According to PBEsol, La4YSc3O12 [P-1, #2] has an electron effective mass of 1.39 electron masses. At the r²SCAN level, La3CuO6 [P2/m, #10] (remark: doubtful) shows an electron effective mass of 2.07 electron masses.